Relaxed structures from a DFT study of the reaction H2(g) + Cl* → H* + HCl(g) (exchange with a surface group; the molecule's H atom bonds to the surface group's Cl atom, and the rest of the molecule stays on the surface) at a surface Ga atom on otherwise clean GaAs(110)

They can include metastable forms and reference structures, such as a clean host or a free molecule. Learned potentials proposed many of the starting structures, and made any amorphous part.

A slab (As30ClGa30H13), relaxed in r2SCAN+rVV10 with the first 24 atoms held:
74
Lattice="11.9806 0 0 0 11.2954 0 0 0 30" pbc="T T F"
H 0 0.529 6.033
H 3.994 0.529 6.033
H 7.987 0.529 6.033
H 1.997 3.73 6
H 5.99 3.73 6
H 9.984 3.73 6
H 0 6.176 6.033
H 3.994 6.176 6.033
H 7.987 6.176 6.033
H 1.997 9.378 6
H 5.99 9.378 6
H 9.984 9.378 6
As 0 1.412 7.282
As 3.994 1.412 7.282
As 7.987 1.412 7.282
Ga 1.997 2.824 7.282
Ga 5.99 2.824 7.282
Ga 9.984 2.824 7.282
As 0 7.06 7.282
As 3.994 7.06 7.282
As 7.987 7.06 7.282
Ga 1.997 8.472 7.282
Ga 5.99 8.472 7.282
Ga 9.984 8.472 7.282
Ga 4.002 5.575 9.246
Ga 7.985 5.573 9.242
Ga 11.976 5.572 9.239
Ga 0 11.219 9.242
Ga 3.995 11.213 9.227
Ga 7.985 11.223 9.243
As 1.998 4.168 9.287
As 5.992 4.156 9.299
As 9.982 4.16 9.294
As 1.997 9.804 9.296
As 5.991 9.803 9.297
As 9.982 9.812 9.288
As 4 1.332 11.23
Ga 1.991 2.738 11.247
As 7.986 1.318 11.266
As 11.976 1.324 11.264
Ga 6.005 2.749 11.284
Ga 9.976 2.745 11.27
As 3.997 6.95 11.283
As 7.995 6.959 11.268
As 11.969 6.964 11.259
Ga 1.995 8.369 11.259
Ga 5.996 8.374 11.266
Ga 9.981 8.395 11.257
As 1.99 4.201 13.228
As 1.985 9.815 13.249
As 9.974 9.836 13.245
Ga 4.004 11.175 13.204
As 6.005 4.135 13.285
As 9.972 4.16 13.279
Ga 7.969 5.593 13.339
Ga 11.958 5.603 13.325
As 6.016 9.808 13.265
Ga 11.975 11.243 13.317
Ga 7.986 11.28 13.347
Ga 4.035 5.584 13.364
Ga 1.822 2.422 14.814
Ga 2.003 7.977 14.812
Ga 5.995 7.97 14.839
Ga 9.978 8.001 14.806
Ga 9.952 2.33 14.864
As 4.021 1.428 15.119
Ga 6.198 2.705 15.263
As 8.003 1.102 15.521
As 11.947 1.118 15.516
As 3.987 6.8 15.512
As 8.003 6.8 15.496
As 11.975 6.809 15.476
H 3.862 0.484 16.286
Cl 5.99 3.919 17.068

A slab (As30ClGa30H15), relaxed in r2SCAN+rVV10 with the first 24 atoms held:
76
Lattice="11.9806 0 0 0 11.2954 0 0 0 30" pbc="T T F"
H 0 0.529 6.033
H 3.994 0.529 6.033
H 7.987 0.529 6.033
H 1.997 3.73 6
H 5.99 3.73 6
H 9.984 3.73 6
H 0 6.176 6.033
H 3.994 6.176 6.033
H 7.987 6.176 6.033
H 1.997 9.378 6
H 5.99 9.378 6
H 9.984 9.378 6
As 0 1.412 7.282
As 3.994 1.412 7.282
As 7.987 1.412 7.282
Ga 1.997 2.824 7.282
Ga 5.99 2.824 7.282
Ga 9.984 2.824 7.282
As 0 7.06 7.282
As 3.994 7.06 7.282
As 7.987 7.06 7.282
Ga 1.997 8.472 7.282
Ga 5.99 8.472 7.282
Ga 9.984 8.472 7.282
Ga 4.002 5.575 9.246
Ga 7.985 5.573 9.242
Ga 11.976 5.572 9.239
Ga 0 11.219 9.242
Ga 3.995 11.213 9.227
Ga 7.985 11.223 9.243
As 1.998 4.168 9.287
As 5.992 4.156 9.299
As 9.982 4.16 9.294
As 1.997 9.804 9.296
As 5.991 9.803 9.297
As 9.982 9.812 9.289
As 4 1.332 11.229
Ga 1.991 2.738 11.247
As 7.986 1.318 11.266
As 11.976 1.324 11.264
Ga 6.005 2.749 11.284
Ga 9.976 2.745 11.27
As 3.997 6.95 11.283
As 7.995 6.959 11.269
As 11.969 6.964 11.259
Ga 1.995 8.369 11.259
Ga 5.996 8.374 11.266
Ga 9.981 8.395 11.257
As 1.99 4.201 13.228
As 1.985 9.815 13.249
As 9.974 9.836 13.245
Ga 4.004 11.175 13.203
As 6.005 4.134 13.285
As 9.972 4.16 13.279
Ga 7.969 5.593 13.339
Ga 11.957 5.603 13.325
As 6.015 9.808 13.265
Ga 11.975 11.242 13.317
Ga 7.986 11.28 13.347
Ga 4.035 5.584 13.364
Ga 1.821 2.422 14.814
Ga 2.003 7.977 14.811
Ga 5.995 7.969 14.839
Ga 9.978 8.001 14.807
Ga 9.952 2.33 14.864
As 4.021 1.428 15.118
Ga 6.197 2.704 15.264
As 8.003 1.102 15.521
As 11.947 1.118 15.516
As 3.987 6.799 15.512
As 8.003 6.8 15.496
As 11.975 6.809 15.476
H 3.861 0.482 16.284
Cl 5.989 3.916 17.07
H 5.223 0.159 21.886
H 4.564 0.469 22.021

A slab (As30ClGa30H15), relaxed in r2SCAN+rVV10 with the first 24 atoms held:
76
Lattice="11.9806 0 0 0 11.2954 0 0 0 30" pbc="T T F"
H 0 0.529 6.033
H 3.994 0.529 6.033
H 7.987 0.529 6.033
H 1.997 3.73 6
H 5.99 3.73 6
H 9.984 3.73 6
H 0 6.176 6.033
H 3.994 6.176 6.033
H 7.987 6.176 6.033
H 1.997 9.378 6
H 5.99 9.378 6
H 9.984 9.378 6
As 0 1.412 7.282
As 3.994 1.412 7.282
As 7.987 1.412 7.282
Ga 1.997 2.824 7.282
Ga 5.99 2.824 7.282
Ga 9.984 2.824 7.282
As 0 7.06 7.282
As 3.994 7.06 7.282
As 7.987 7.06 7.282
Ga 1.997 8.472 7.282
Ga 5.99 8.472 7.282
Ga 9.984 8.472 7.282
Ga 4.001 5.574 9.245
Ga 7.986 5.573 9.242
Ga 11.975 5.572 9.239
Ga 0 11.219 9.242
Ga 3.995 11.213 9.228
Ga 7.985 11.223 9.243
As 1.998 4.168 9.287
As 5.992 4.157 9.299
As 9.982 4.159 9.294
As 1.997 9.804 9.296
As 5.991 9.803 9.297
As 9.982 9.812 9.288
As 3.999 1.333 11.23
Ga 1.991 2.739 11.247
As 7.986 1.318 11.264
As 11.976 1.324 11.265
Ga 6.005 2.749 11.283
Ga 9.977 2.746 11.271
As 3.996 6.949 11.283
As 7.995 6.959 11.269
As 11.97 6.963 11.26
Ga 1.995 8.37 11.26
Ga 5.995 8.372 11.264
Ga 9.982 8.394 11.257
As 1.989 4.201 13.23
As 9.976 9.839 13.242
Ga 4.005 11.177 13.205
As 6.006 4.134 13.286
As 9.971 4.157 13.278
Ga 7.971 5.594 13.341
Ga 11.954 5.602 13.326
As 1.985 9.816 13.251
As 6.014 9.809 13.26
Ga 11.977 11.247 13.321
Ga 7.985 11.278 13.341
Ga 4.035 5.583 13.364
Ga 1.822 2.424 14.819
Ga 2.003 7.976 14.811
Ga 5.992 7.973 14.834
Ga 9.976 8.007 14.804
Ga 9.951 2.342 14.886
As 4.023 1.432 15.123
Ga 6.206 2.698 15.259
As 8.003 1.09 15.513
As 11.95 1.118 15.521
As 3.988 6.799 15.511
As 8.001 6.808 15.495
As 11.972 6.813 15.475
H 3.865 0.485 16.289
H 10.184 4.052 16.92
Cl 6.048 3.917 17.071
H 9.474 3.883 17.09

A slab (As30ClGa30H15), relaxed in r2SCAN+rVV10 with the first 24 atoms held:
76
Lattice="11.9806 0 0 0 11.2954 0 0 0 30" pbc="T T F"
H 0 0.529 6.033
H 3.994 0.529 6.033
H 7.987 0.529 6.033
H 1.997 3.73 6
H 5.99 3.73 6
H 9.984 3.73 6
H 0 6.176 6.033
H 3.994 6.176 6.033
H 7.987 6.176 6.033
H 1.997 9.378 6
H 5.99 9.378 6
H 9.984 9.378 6
As 0 1.412 7.282
As 3.994 1.412 7.282
As 7.987 1.412 7.282
Ga 1.997 2.824 7.282
Ga 5.99 2.824 7.282
Ga 9.984 2.824 7.282
As 0 7.06 7.282
As 3.994 7.06 7.282
As 7.987 7.06 7.282
Ga 1.997 8.472 7.282
Ga 5.99 8.472 7.282
Ga 9.984 8.472 7.282
Ga 4.002 5.574 9.246
Ga 7.985 5.573 9.242
Ga 11.976 5.572 9.239
Ga 0 11.219 9.242
Ga 3.995 11.212 9.227
Ga 7.985 11.223 9.243
As 1.998 4.168 9.287
As 5.992 4.156 9.3
As 9.982 4.16 9.295
As 1.997 9.803 9.296
As 5.992 9.802 9.297
As 9.982 9.811 9.289
As 4.001 1.332 11.228
Ga 1.992 2.738 11.247
As 7.987 1.318 11.265
As 11.976 1.324 11.263
Ga 6.005 2.749 11.285
Ga 9.977 2.745 11.271
As 3.997 6.949 11.284
As 7.995 6.958 11.27
As 11.969 6.963 11.259
Ga 1.996 8.368 11.259
Ga 5.997 8.373 11.266
Ga 9.981 8.394 11.258
As 1.991 4.201 13.229
As 1.985 9.814 13.249
As 9.976 9.835 13.244
Ga 4.004 11.176 13.202
As 6.005 4.132 13.289
As 9.973 4.161 13.28
Ga 7.969 5.593 13.341
Ga 11.958 5.603 13.326
As 6.016 9.809 13.263
Ga 11.976 11.242 13.317
Ga 7.987 11.279 13.345
Ga 4.036 5.583 13.366
Ga 1.823 2.42 14.814
Ga 2.003 7.978 14.812
Ga 5.995 7.974 14.84
Ga 9.979 8.003 14.807
Ga 9.954 2.328 14.863
As 4.019 1.424 15.119
Ga 6.199 2.696 15.266
As 8.007 1.097 15.521
As 11.948 1.116 15.516
As 3.988 6.801 15.513
As 8.003 6.803 15.497
As 11.975 6.81 15.476
H 3.851 0.474 16.279
Cl 5.992 3.905 17.078
H 5.811 1.047 18.491
H 5.706 0.332 18.666

A slab (As30Ga30H14), relaxed in r2SCAN+rVV10 with the first 24 atoms held:
74
Lattice="11.9806 0 0 0 11.2954 0 0 0 30" pbc="T T F"
H 0 0.529 6.033
H 3.994 0.529 6.033
H 7.987 0.529 6.033
H 1.997 3.73 6
H 5.99 3.73 6
H 9.984 3.73 6
H 0 6.176 6.033
H 3.994 6.176 6.033
H 7.987 6.176 6.033
H 1.997 9.378 6
H 5.99 9.378 6
H 9.984 9.378 6
As 0 1.412 7.282
As 3.994 1.412 7.282
As 7.987 1.412 7.282
Ga 1.997 2.824 7.282
Ga 5.99 2.824 7.282
Ga 9.984 2.824 7.282
As 0 7.06 7.282
As 3.994 7.06 7.282
As 7.987 7.06 7.282
Ga 1.997 8.472 7.282
Ga 5.99 8.472 7.282
Ga 9.984 8.472 7.282
Ga 4.003 5.573 9.244
Ga 7.984 5.571 9.24
Ga 11.976 5.573 9.24
Ga -0.001 11.219 9.242
Ga 3.994 11.214 9.228
Ga 7.986 11.223 9.243
As 1.998 4.168 9.288
As 5.992 4.154 9.301
As 9.983 4.159 9.295
As 1.996 9.805 9.296
As 5.992 9.805 9.295
As 9.982 9.811 9.289
As 3.999 1.331 11.23
Ga 1.989 2.736 11.246
As 7.987 1.317 11.265
As 11.976 1.317 11.268
Ga 6.005 2.747 11.288
Ga 9.978 2.742 11.27
As 3.997 6.954 11.277
As 7.994 6.96 11.265
As 11.97 6.968 11.26
Ga 1.997 8.373 11.261
Ga 5.996 8.378 11.264
Ga 9.979 8.397 11.261
As 1.992 4.2 13.225
Ga 4.007 11.189 13.215
As 6.004 4.114 13.293
As 9.972 4.159 13.276
Ga 4.046 5.574 13.343
Ga 7.96 5.58 13.322
Ga 11.958 5.598 13.318
As 1.993 9.813 13.258
As 6.017 9.816 13.262
As 9.965 9.833 13.254
Ga 11.974 11.232 13.323
Ga 7.982 0 13.357
Ga 1.83 2.415 14.807
Ga 2.003 7.966 14.812
Ga 5.995 7.975 14.826
Ga 9.979 7.992 14.808
Ga 9.948 2.328 14.862
As 4.038 1.447 15.128
Ga 6.19 2.789 15.355
As 7.98 1.135 15.516
As 11.948 1.121 15.513
As 3.997 6.79 15.496
As 7.994 6.791 15.482
As 11.976 6.798 15.476
H 3.842 0.488 16.279
H 6.002 3.686 16.608

A slab (As30ClGa30H15), relaxed in r2SCAN+rVV10 with the first 24 atoms held:
76
Lattice="11.9806 0 0 0 11.2954 0 0 0 27.5" pbc="T T F"
H 0 0.529 6.033
H 3.994 0.529 6.033
H 7.987 0.529 6.033
H 1.997 3.73 6
H 5.99 3.73 6
H 9.984 3.73 6
H 0 6.176 6.033
H 3.994 6.176 6.033
H 7.987 6.176 6.033
H 1.997 9.378 6
H 5.99 9.378 6
H 9.984 9.378 6
As 0 1.412 7.282
As 3.994 1.412 7.282
As 7.987 1.412 7.282
Ga 1.997 2.824 7.282
Ga 5.99 2.824 7.282
Ga 9.984 2.824 7.282
As 0 7.06 7.282
As 3.994 7.06 7.282
As 7.987 7.06 7.282
Ga 1.997 8.472 7.282
Ga 5.99 8.472 7.282
Ga 9.984 8.472 7.282
Ga 4.002 5.575 9.246
Ga 7.985 5.573 9.242
Ga 11.976 5.572 9.239
Ga 0 11.219 9.242
Ga 3.995 11.213 9.227
Ga 7.985 11.223 9.243
As 1.998 4.168 9.287
As 5.992 4.156 9.299
As 9.982 4.16 9.294
As 1.997 9.804 9.296
As 5.992 9.803 9.297
As 9.982 9.812 9.289
As 4 1.332 11.229
Ga 1.991 2.738 11.247
As 7.986 1.318 11.266
As 11.976 1.324 11.264
Ga 6.005 2.749 11.284
Ga 9.976 2.745 11.27
As 3.997 6.95 11.284
As 7.995 6.959 11.268
As 11.969 6.963 11.259
Ga 1.995 8.369 11.259
Ga 5.996 8.374 11.266
Ga 9.981 8.395 11.258
As 1.99 4.201 13.228
As 1.985 9.815 13.249
As 9.974 9.836 13.245
Ga 4.004 11.175 13.204
As 6.005 4.134 13.285
As 9.972 4.16 13.279
Ga 7.969 5.593 13.339
Ga 11.958 5.603 13.326
As 6.016 9.808 13.264
Ga 11.975 11.243 13.317
Ga 7.986 11.28 13.347
Ga 4.035 5.584 13.364
Ga 1.821 2.421 14.814
Ga 2.002 7.977 14.811
Ga 5.994 7.969 14.838
Ga 9.978 8.002 14.807
Ga 9.952 2.33 14.864
As 4.021 1.428 15.119
Ga 6.198 2.705 15.263
As 8.003 1.102 15.521
As 11.947 1.117 15.516
As 3.987 6.8 15.512
As 8.003 6.8 15.496
As 11.975 6.809 15.476
H 3.86 0.483 16.285
Cl 5.99 3.918 17.068
H 8.807 6.157 21.88
H 8.326 6.719 21.928

A slab (As30ClGa30H15), relaxed in r2SCAN+rVV10 with the first 24 atoms held:
76
Lattice="11.9806 0 0 0 11.2954 0 0 0 27.5" pbc="T T F"
H 0 0.529 6.033
H 3.994 0.529 6.033
H 7.987 0.529 6.033
H 1.997 3.73 6
H 5.99 3.73 6
H 9.984 3.73 6
H 0 6.176 6.033
H 3.994 6.176 6.033
H 7.987 6.176 6.033
H 1.997 9.378 6
H 5.99 9.378 6
H 9.984 9.378 6
As 0 1.412 7.282
As 3.994 1.412 7.282
As 7.987 1.412 7.282
Ga 1.997 2.824 7.282
Ga 5.99 2.824 7.282
Ga 9.984 2.824 7.282
As 0 7.06 7.282
As 3.994 7.06 7.282
As 7.987 7.06 7.282
Ga 1.997 8.472 7.282
Ga 5.99 8.472 7.282
Ga 9.984 8.472 7.282
Ga 4.002 5.574 9.246
Ga 7.985 5.573 9.243
Ga 11.975 5.571 9.239
Ga 0.001 11.218 9.242
Ga 3.995 11.214 9.228
Ga 7.985 11.223 9.242
As 1.998 4.168 9.287
As 5.992 4.156 9.299
As 9.981 4.159 9.296
As 1.996 9.803 9.295
As 5.992 9.803 9.297
As 9.981 9.811 9.289
As 4 1.333 11.231
Ga 1.99 2.738 11.247
As 7.986 1.319 11.263
As 11.975 1.324 11.264
Ga 6.004 2.749 11.283
Ga 9.976 2.747 11.272
As 3.996 6.951 11.282
As 7.995 6.959 11.271
As 11.969 6.962 11.259
Ga 1.995 8.37 11.26
Ga 5.995 8.373 11.263
Ga 9.982 8.394 11.257
As 1.989 4.201 13.229
As 9.976 9.838 13.242
Ga 4.004 11.176 13.205
As 6.007 4.135 13.284
As 9.97 4.157 13.28
Ga 7.971 5.595 13.343
Ga 11.954 5.602 13.326
As 1.984 9.816 13.25
As 6.014 9.808 13.259
Ga 11.977 11.247 13.321
Ga 7.985 11.278 13.341
Ga 4.035 5.583 13.362
Ga 1.821 2.424 14.817
Ga 2.003 7.977 14.811
Ga 5.992 7.974 14.835
Ga 9.976 8.006 14.804
Ga 9.95 2.341 14.885
As 4.023 1.432 15.123
Ga 6.203 2.697 15.257
As 8.001 1.09 15.513
As 11.949 1.118 15.521
As 3.988 6.799 15.51
As 8 6.809 15.496
As 11.973 6.812 15.475
H 3.866 0.486 16.289
H 10.14 4.085 16.959
Cl 6.047 3.914 17.071
H 9.434 3.861 17.067

A slab (As30ClGa30H15), relaxed in r2SCAN+rVV10 with the first 24 atoms held:
76
Lattice="11.9806 0 0 0 11.2954 0 0 0 27.5" pbc="T T F"
H 0 0.529 6.033
H 3.994 0.529 6.033
H 7.987 0.529 6.033
H 1.997 3.73 6
H 5.99 3.73 6
H 9.984 3.73 6
H 0 6.176 6.033
H 3.994 6.176 6.033
H 7.987 6.176 6.033
H 1.997 9.378 6
H 5.99 9.378 6
H 9.984 9.378 6
As 0 1.412 7.282
As 3.994 1.412 7.282
As 7.987 1.412 7.282
Ga 1.997 2.824 7.282
Ga 5.99 2.824 7.282
Ga 9.984 2.824 7.282
As 0 7.06 7.282
As 3.994 7.06 7.282
As 7.987 7.06 7.282
Ga 1.997 8.472 7.282
Ga 5.99 8.472 7.282
Ga 9.984 8.472 7.282
Ga 4.002 5.575 9.246
Ga 7.985 5.573 9.242
Ga 11.976 5.572 9.239
Ga 0 11.219 9.242
Ga 3.995 11.213 9.227
Ga 7.985 11.223 9.243
As 1.998 4.168 9.287
As 5.992 4.156 9.3
As 9.982 4.16 9.294
As 1.997 9.803 9.296
As 5.992 9.803 9.297
As 9.982 9.812 9.289
As 4 1.332 11.228
Ga 1.992 2.739 11.247
As 7.987 1.318 11.265
As 11.977 1.324 11.263
Ga 6.005 2.749 11.285
Ga 9.977 2.745 11.271
As 3.998 6.95 11.284
As 7.995 6.958 11.27
As 11.97 6.963 11.259
Ga 1.996 8.368 11.259
Ga 5.997 8.374 11.266
Ga 9.981 8.394 11.257
As 1.991 4.202 13.228
As 1.986 9.814 13.248
As 9.975 9.836 13.244
Ga 4.004 11.176 13.202
As 6.005 4.132 13.289
As 9.973 4.161 13.279
Ga 7.969 5.593 13.34
Ga 11.958 5.603 13.325
As 6.016 9.81 13.264
Ga 11.976 11.242 13.317
Ga 7.987 11.28 13.345
Ga 4.036 5.583 13.366
Ga 1.822 2.421 14.813
Ga 2.003 7.978 14.812
Ga 5.995 7.973 14.839
Ga 9.979 8.002 14.807
Ga 9.953 2.329 14.862
As 4.018 1.425 15.119
Ga 6.199 2.697 15.266
As 8.007 1.098 15.521
As 11.947 1.117 15.515
As 3.988 6.801 15.512
As 8.003 6.802 15.497
As 11.976 6.81 15.476
H 3.85 0.475 16.279
Cl 5.99 3.909 17.075
H 5.751 1.054 18.463
H 5.712 0.317 18.552

A slab (As30Ga30H14), relaxed in r2SCAN+rVV10 with the first 24 atoms held:
74
Lattice="11.9806 0 0 0 11.2954 0 0 0 27.5" pbc="T T F"
H 0 0.529 6.033
H 3.994 0.529 6.033
H 7.987 0.529 6.033
H 1.997 3.73 6
H 5.99 3.73 6
H 9.984 3.73 6
H 0 6.176 6.033
H 3.994 6.176 6.033
H 7.987 6.176 6.033
H 1.997 9.378 6
H 5.99 9.378 6
H 9.984 9.378 6
As 0 1.412 7.282
As 3.994 1.412 7.282
As 7.987 1.412 7.282
Ga 1.997 2.824 7.282
Ga 5.99 2.824 7.282
Ga 9.984 2.824 7.282
As 0 7.06 7.282
As 3.994 7.06 7.282
As 7.987 7.06 7.282
Ga 1.997 8.472 7.282
Ga 5.99 8.472 7.282
Ga 9.984 8.472 7.282
Ga 4.003 5.573 9.244
Ga 7.984 5.571 9.24
Ga 11.976 5.573 9.24
Ga -0.001 11.219 9.242
Ga 3.994 11.214 9.228
Ga 7.986 11.223 9.243
As 1.998 4.168 9.288
As 5.992 4.154 9.301
As 9.983 4.159 9.295
As 1.996 9.805 9.296
As 5.992 9.805 9.295
As 9.982 9.811 9.289
As 3.999 1.331 11.23
Ga 1.989 2.736 11.246
As 7.987 1.317 11.265
As 11.976 1.317 11.268
Ga 6.005 2.747 11.288
Ga 9.978 2.742 11.27
As 3.997 6.954 11.277
As 7.994 6.96 11.265
As 11.97 6.968 11.26
Ga 1.997 8.373 11.261
Ga 5.996 8.378 11.264
Ga 9.979 8.397 11.261
As 1.992 4.2 13.225
Ga 4.007 11.189 13.215
As 6.004 4.114 13.293
As 9.972 4.159 13.276
Ga 4.046 5.574 13.343
Ga 7.96 5.58 13.322
Ga 11.958 5.598 13.318
As 1.993 9.813 13.258
As 6.017 9.816 13.262
As 9.965 9.833 13.254
Ga 11.974 11.232 13.323
Ga 7.982 0 13.357
Ga 1.83 2.415 14.807
Ga 2.003 7.966 14.812
Ga 5.995 7.975 14.826
Ga 9.979 7.992 14.808
Ga 9.948 2.328 14.862
As 4.038 1.447 15.128
Ga 6.19 2.789 15.355
As 7.98 1.135 15.516
As 11.948 1.121 15.513
As 3.997 6.79 15.496
As 7.994 6.791 15.482
As 11.976 6.798 15.476
H 3.842 0.488 16.279
H 6.002 3.686 16.608
